First-principles data

We ran ωB97M-V//ωB97X-D3(BJ) on the pre-reactive complex for gas-phase ligand exchange between TaH(CH$_3$)$_3$Cl and BH$_3$ to form TaH$_2$(CH$_3$)$_3$ and BH$_2$Cl (singlet state) (remark: not checked against measurements) and found that its enthalpy at 298 K with respect to the infinitely separated reactants is -182.5 kJ/mol.
We ran PBE0-D3(BJ)//ωB97X-D3(BJ) on the gas-phase WOF$_4$ + SiCl(CH$_3$)$_3$ ligand-exchange product complex before dissociation into WOClF$_3$ and SiF(CH$_3$)$_3$ (singlet state) (remark: not checked against measurements) and found that its enthalpy at 298 K with respect to the infinitely separated reactants is -65.3 kJ/mol.
We ran r²SCAN-D4//ωB97X-D3(BJ) on the reactant complex of the gas-phase abstraction Al(N(CH3)2)3 + NH2 → Al(CH3NCH2)(N(CH3)2)2 + NH3 (doublet) (remark: not checked against measurements) and found that its enthalpy at 298 K with respect to the infinitely separated reactants is -205.6 kJ/mol.
When an intermediate of the gas-phase ligand exchange Hf(N(CH3)2)3Cp + AlH3 → HfH(N(CH3)2)2Cp + AlH2(N(CH3)2) (singlet state, after bond formation but before bond cleavage) is calculated with PBE0-D3(BJ)//ωB97X-D3(BJ) (remark: not checked against measurements), the enthalpy at 298 K with respect to the infinitely separated reactants is -164.3 kJ/mol.
We ran PW6B95-D3(BJ)//ωB97X-D3(BJ) on the prereaction complex for gas-phase formation of RhH$_2$(NH$_2$)(PF$_3$)$_3$ from RhH(PF$_3$)$_3$ and NH$_3$ by oxidative addition (OA) (singlet state) (remark: not checked against measurements) and found that its enthalpy at 298 K with respect to the infinitely separated reactants is -79.1 kJ/mol.
We ran PW6B95-D3(BJ)//ωB97X-D3(BJ) on the reactant complex of the gas-phase ligand exchange Cu(P(CH3)3)(acac) + SiH2Cl2 → Cu(P(CH3)3)Cl + SiH2ClOC(CH3)(CHC(CH3)(O)) (singlet; acac: acetylacetonate) (remark: not checked against measurements) and found that its enthalpy at 298 K with respect to the infinitely separated reactants is -42.8 kJ/mol.
When an intermediate in the gas-phase ligand-exchange reaction MoBr$_4$ + AlI$_3$ → MoBr$_3$I + AlBrI$_2$ (multiplicity = 3, bonds present: both old and new) is calculated with ωB97M-V//ωB97X-D3(BJ) (remark: not checked against measurements), the enthalpy at 298 K with respect to the infinitely separated reactants is -74.2 kJ/mol.
When the reactant complex of the gas-phase oxidative addition Cu(hfac) + CH3OH → CuH(CH3O)(hfac) (singlet; hfac: hexafluoroacetylacetonate) is calculated with ωB97M-V//ωB97X-D3(BJ) (remark: not checked against measurements), the enthalpy at 298 K with respect to the infinitely separated reactants is -88.3 kJ/mol.
We ran PBE0-D3(BJ)//ωB97X-D3(BJ) on an intermediate species in the formation of CrO(BCl$_2$O)Cl$_3$ from CrO$_2$Cl$_2$ and BCl$_3$ by gas-phase addition (singlet state, after bond formation but before bond cleavage) (remark: not checked against measurements) and found that its enthalpy at 298 K with respect to the infinitely separated reactants is 48.3 kJ/mol.
We ran r²SCAN-D4//ωB97X-D3(BJ) on the reactant-side complex (gas-phase protolysis, RhF$_6$ + HCOOH → Rh(HCOO)F$_5$ + HF) (S = 3/2) (remark: not checked against measurements) and found that its enthalpy at 298 K with respect to the infinitely separated reactants is -27.0 kJ/mol.
When the reactant complex of the gas-phase ligand exchange TaHI4 + BH3 → TaH2I3 + BH2I (singlet) is calculated with PBE0-D3(BJ)//ωB97X-D3(BJ) (remark: not checked against measurements), the enthalpy at 298 K with respect to the infinitely separated reactants is -153.5 kJ/mol.
When the product-complex minimum on the gas-phase potential energy surface for the protolysis NiCl$_2$ + HI → NiClI + HCl (multiplicity = 3) is calculated with PBE0-D3(BJ)//ωB97X-D3(BJ) (remark: not checked against measurements), the enthalpy at 298 K with respect to the infinitely separated reactants is -57.8 kJ/mol.
When an intermediate of the gas-phase ligand exchange PtH(CH3)2Cp + AlH3 → PtH2(CH3)Cp + AlH2(CH3) (singlet state, after bond formation but before bond cleavage) is calculated with ωB97M-V//ωB97X-D3(BJ) (remark: not checked against measurements), the enthalpy at 298 K with respect to the infinitely separated reactants is -20.3 kJ/mol.
We ran PW6B95-D3(BJ)//ωB97X-D3(BJ) on the reactant complex of the gas-phase protolysis MoO2Br2 + CH3C(O)OH → MoO2(CH3C(O)O)Br + HBr (singlet) (remark: not checked against measurements) and found that its enthalpy at 298 K with respect to the infinitely separated reactants is -36.0 kJ/mol.
When the reactant complex of the gas-phase reaction Ti(N(CH3)2)4 + cyclo[NHSiH2NHSiH2] → Ti(NHSiH2NHSiH2N(CH3)2)(N(CH3)2)3 (singlet; second reactant: a molecular model of a silazane ring of two Si; surface modeled: silicon nitride) is calculated with r²SCAN-D4//ωB97X-D3(BJ) (remark: not checked against measurements; a structure keeps a stray imaginary mode), the enthalpy at 298 K with respect to the infinitely separated reactants is -32.0 kJ/mol.
When the gas-phase complex formed between In(CH$_3$)$_3$ and HN(CH$_3$)$_2$ before protolysis releases CH$_4$ and leaves In(N(CH$_3$)$_2$)(CH$_3$)$_2$ (singlet state) is calculated with PW6B95-D3(BJ)//ωB97X-D3(BJ) (remark: not checked against measurements), the enthalpy at 298 K with respect to the infinitely separated reactants is -69.1 kJ/mol.
When the product complex for the gas-phase ligand-exchange reaction RhCl3 + GeH4 → RhHCl2 + GeH3Cl (total electron spin 0) is calculated with ωB97M-V//ωB97X-D3(BJ) (remark: not checked against measurements; a ground state's spin is unsure), the enthalpy at 298 K with respect to the infinitely separated reactants is -181.2 kJ/mol.
We ran ωB97M-V//ωB97X-D3(BJ) on the product complex of the gas-phase ligand exchange MoOCl4 + Al(N(CH3)2)3 → MoO(N(CH3)2)Cl3 + Al(N(CH3)2)2Cl (singlet) (remark: not checked against measurements) and found that its enthalpy at 298 K with respect to the infinitely separated reactants is -100.5 kJ/mol.
We ran r²SCAN-D4//ωB97X-D3(BJ) on the reactant complex of the gas-phase oxidative addition IrCl3 + SiH2Cl2 → IrH(SiHCl2)Cl3 (triplet) (remark: not checked against measurements; strong spin-orbit coupling is left out) and found that its enthalpy at 298 K with respect to the infinitely separated reactants is -53.0 kJ/mol.
We ran PW6B95-D3(BJ)//ωB97X-D3(BJ) on the reactant complex of the gas-phase protolysis Zr(N(CH$_3$)$_2$)4 + N$_2$H$_4$ → Zr(N(CH$_3$)$_2$)3(NH$_2$NH) + HN(CH$_3$)$_2$ (singlet state) (remark: not checked against measurements) and found that its enthalpy at 298 K with respect to the infinitely separated reactants is -49.8 kJ/mol.
We ran r²SCAN-D4//ωB97X-D3(BJ) on the reactant complex of the gas-phase abstraction Ta(N(CH3)2)5 + CH3 → Ta(CH3NCH2)(N(CH3)2)4 + CH4 (doublet) (remark: not checked against measurements) and found that its enthalpy at 298 K with respect to the infinitely separated reactants is -5.2 kJ/mol.
We ran PW6B95-D3(BJ)//ωB97X-D3(BJ) on the reactant complex of the gas-phase protolysis AlH(CH3)2 + (CH3)3CNH2 → Al((CH3)3CNH)(CH3)2 + H2 (singlet) (remark: not checked against measurements) and found that its enthalpy at 298 K with respect to the infinitely separated reactants is -115.9 kJ/mol.
When the entrance-channel complex of the gas-phase Hf(CH$_3$O)$_4$ + Br → Hf(CH$_3$O)$_3$(HCHO) + HBr abstraction (S = 1/2) is calculated with PBE0-D3(BJ)//ωB97X-D3(BJ) (remark: not checked against measurements), the enthalpy at 298 K with respect to the infinitely separated reactants is -40.7 kJ/mol.
When the reactant complex of the gas-phase protolysis ReCl5 + (CH3)2NNH2 → Re(CH3N(CH3)NH)Cl4 + HCl (triplet) is calculated with ωB97M-V//ωB97X-D3(BJ) (remark: not checked against measurements; strong spin-orbit coupling is left out), the enthalpy at 298 K with respect to the infinitely separated reactants is -130.4 kJ/mol.